Simulation summary

Task: estimate the DFT (r2SCAN) result for BaTeSe2 in C2/c.
Answer: conduction-band effective mass 0.32 mₑ